Simulation summary

Q: What does r2SCAN+rVV10 give for a free-standing (111) slab of polar orthorhombic (Pca21) ZrO₂ with 6 cation layers (P along c, +P face capped with 1 OH⁻ and −P face with 1 H⁺, 2 La substituting Zr plus 1 O vacancy per 46 Å² cell, dopants at the film center) (remark: not checked against measurements; the doped film is only metastable)?
A: The solution energy (taking up hexagonal La2O3 and giving off monoclinic ZrO2) is 0.429 eV per La.

Task: estimate the PBEsol on r2SCAN+rVV10 geometries result for a free-standing (101) film of 6 cation layers cut from tetragonal (P42/nmc) Hf0.5Zr0.5O2 (indexed on a 3.6 × 3.6 × 5.2 Å cell, Hf and Zr in alternate planes, with 2 H2O taken up on each face, doped with 2 La for Hf and 1 O vacancy per 45 Å² cell, dopants in the second cation layer at the face with the higher vacuum level before doping) (remark: not checked against measurements).
Answer: solution energy (taking up hexagonal La2O3 and giving off monoclinic HfO2) -0.280 eV per La

Task: estimate the r2SCAN+rVV10 result for the 6-cation-layer CeO₂(111) slab (fluorite, Fm-3m) in vacuum (1×2, no adsorbates, 2 La_Ce + 1 V_O / 102 Å², dopants in the outermost cation layer) (remark: not checked against measurements).
Answer: solution energy (taking up hexagonal La2O3 and giving off fluorite CeO2) -0.290 eV per La and change on doping in the vacuum-level step (face near the dopants minus far face) -0.20 eV

Task: estimate the r2SCAN on r2SCAN+rVV10 geometries result for a free-standing (111) slab of polar orthorhombic (Pca21) HfO₂ with 6 cation layers (P along c, +P face capped with 1 OH⁻ and −P face with 1 H⁺, 2 La substituting Hf plus 1 O vacancy per 45 Å² cell, dopants at the film center) (remark: not checked against measurements).
Answer: solution energy (taking up hexagonal La2O3 and giving off monoclinic HfO2) 0.462 eV per La